Formula & Space group & Method & Formation enthalpy [eV per atom] & experimental value \\
\hline
ReSrF6 & Fm-3m & DFT (r2SCAN) & -3.06 & - \\
FeRb2O3 & Fmmm & r2SCAN+U & -1.50 & - \\
EuSeO3 & R3c & DFT (r2SCAN) & -1.91 & - \\
Ga5Co2Mn & P4_2/m & DFT (r2SCAN) & -0.18 & - \\
Dy3ScS6 & R3 & DFT (r2SCAN) & -2.33 & - \\
Gd2Rh6B & R3m & DFT (r2SCAN) & -0.62 & - \\
CdCu3CsF12 & P2_13 & DFT (r2SCAN) & -1.99 & - \\
TiCuAs & P-62m & DFT (r2SCAN) & -0.51 & - \\
MnSeO3 & Ima2 & r2SCAN+U & -1.39 & MnSeO3 (amorphous): formation enthalpy = -165.9 kcal/mol (298 K, solution calorimetry) \\
K2TiAt6 & P4/mnc & r2SCAN+rVV10 & -0.98 & - \\
HgMo2F6 & Fm-3m & r2SCAN+U & -2.34 & - \\
Ir2ThB2 & Fddd & DFT (PBEsol) & -0.72 & - \\
Hg2MoSe2 & R3m & HSEsol & -0.44 & - \\
ReZrBa2O6 & Fm-3m & PBE0 & -2.83 & - \\
PdAgNaBr6 & R3 & r2SCAN+rVV10 & -0.64 & - \\
MnLaGe2 & Cmcm & DFT (r2SCAN) & -0.68 & - \\